First-principles data

ZrMg2O4 (Pbam, No. 55) by SevenNet-l3i5 (machine-learned potential) (remark: without LO-TO splitting) → highest zone-center phonon 667 cm⁻¹
TlKS (P3m1, No. 156) by PET-OMat-S (machine-learned potential) → elastic constant C44 5.33 GPa, Poisson's ratio (Hill average) 0.279, longitudinal speed of sound in a polycrystal 2.107 km/s, transverse speed of sound in a polycrystal 1.167 km/s, elastic Debye temperature 119.5 K
CuNb2Si2 (Immm, No. 71) by MS-PBEl → density of states within about 0.2 eV of the Fermi level 0.435 states/eV per atom
Cu2Sc2Ba3O5Te2 (I4/mmm, No. 139) by HISS → lowest optical phonon at the zone centre (negative if imaginary) 34.94 cm⁻¹
Bi2BaNa4 (R-3m, No. 166) by r2SCAN (remark: without LO-TO splitting) → highest zone-center phonon 188 cm⁻¹
plumbic oxide (C2/m, No. 12), under uniaxial strain of +2% in the [010] direction by r²SCAN-L → density of states within about 0.2 eV of the Fermi level 0.177 states/eV per atom
Sn4SrSe5 (Immm, No. 71), under uniaxial strain of -1% in the [010] direction by PET-OMAD-S (machine-learned potential) (remark: without LO-TO splitting) → highest zone-center phonon 193 cm⁻¹
ZnNiAuSr (R3m, No. 160) by PBEsol → volume 21.2 Å³ per atom
Zn2Mg2STe3 (Pmm2, No. 25) by HSE06 → theoretical band gap 2.07 eV
AsAlNP (P2221, No. 17) by PBEsol → density of states within about 0.2 eV of the Fermi level 0.135 states/eV per atom
Lu4O4HF3 (Pm, No. 6) by HSE06+BSE (remark: doubtful) → binding energy of the lowest direct exciton 0.951 eV, energy of the lowest bright exciton 5.255 eV, refractive index at 589 nm with excitons 1.984
AuK2Cs3Sb2 (R-3m, No. 166), (0001) plane strained biaxially by -1.2% by RS-DDH → theoretical band gap 1.91 eV
PtCa2O4 (Pbam, No. 55) by HSE06 (remark: without LO-TO splitting) → highest zone-center phonon 629 cm⁻¹
Ga2Pt3Sr (P6/mmm, No. 191) by HSE06 → formation energy -1.01 eV per atom
MnTe5 (P2/m, No. 10) by PBEsol+SOC → density of states within about 0.4 eV of the Fermi level 0.471 states/eV per atom, largest spin moment on one atom 3.685 μB, largest orbital moment on one atom, in size 0.074 μB
PdAuNiCr (Pmmm, No. 47) by LDA → magnetic moment 0.79 μB per atom
germanium(II) selenide (I4/m, No. 87) by r²SCAN+rVV10 → formation energy -0.11 eV per atom; vs experiment: GeSe (Pnma): formation enthalpy -50.3 kJ/mol (298.15 K)
NaGeSb (R3m, No. 160) by AM05 (remark: doubtful: it includes the strain energy of another functional's geometry) → formation energy -0.17 eV per atom
PbLi2GeSe2S2 (Fmm2, No. 42) by DSH → theoretical band gap 3.03 eV
Co2PdNi3As3 (Amm2) by TM → volume 12.2 Å³ per atom
Ga3Cu2La (P6/mmm, No. 191) by HSE06 → theoretical band gap 0.00 eV
FeNb11 (Immm, No. 71) by HSE06 → density of states within about 0.4 eV of the Fermi level 0.887 states/eV per atom
Sb4Se3 (R-3m), +1% uniaxial strain along [1-100] by r²SCAN+D3(BJ) (remark: without LO-TO splitting) → highest zone-center phonon 198 cm⁻¹
Ga4Au2Sc (R-3m, No. 166) by PBEsol → elastic constant C33 137.4 GPa, elastic constant C44 19.49 GPa, Poisson's ratio (Hill average) 0.375, longitudinal speed of sound in a polycrystal 3.799 km/s, transverse speed of sound in a polycrystal 1.696 km/s, elastic Debye temperature 219.0 K